| crystal | symmetry | case | functional | remark | result |
|---|---|---|---|---|---|
| (100)-oriented CoCuAl surface | P21/m | thickness t = 15.4 Å | HSE06 hybrid DFT | - | work function 4.46 eV |
| ordered Ba1.5Ca0.5Mg | P4/mmm | - | DFT (PBEsol) | - | lowest optical phonon at the zone centre (negative if imaginary) 45.58 cm⁻¹ |
| RbSO4F | P-1 | P_O defect (site 4 of 4), substituted fraction x = 1/16 | r2SCAN+rVV10 | - | net spin moment of the cell 1 μB; largest spin moment on one atom 0.209 μB |
| HfTa2Al2 | P4/mbm | - | r2SCAN+SOC | - | calculated band gap 0.00 eV |
| CoAu5InSn | Pm | - | PBEsol+DMFT | - | calculated band gap 0.00 eV |
| SnGeS2Se2 | P21/m | nanosheet, 2 monolayers | EV93 | - | ionization energy 5.54 eV |
| SrBi2HfS6 | R3 | - | r2SCAN meta-GGA | - | formation energy -1.21 eV per atom |
| (001)-oriented TiPd8 surface | I4/mmm | thickness t = 3.9 Å | BLYP | doubtful: it includes the strain energy of another functional's geometry | surface energy 1.11 J/m² |
| (0001)-oriented Ru4Rh surface | P-3m1 | thickness t = 21.3 Å | HSE06 hybrid DFT | doubtful: it includes the strain energy of another functional's geometry | surface energy 2.10 J/m² |
| MgZn3STe3 | Amm2 | - | DFT (PBEsol) | - | bulk modulus 49 GPa |
| ordered Ga0.2Al0.8N | I-4 | - | PET-OMat-S+D3(BJ) (machine-learned potential) | - | formation energy -1.35 eV per atom |
| Ni8Cu | I4/mmm | neutral Cu_Ni defect (next to 1 Cu and 11 Ni), 27-atom simulation cell, Ni-rich chemical potentials | SevenNet-0 (machine-learned potential) | - | formation energy -0.20 eV |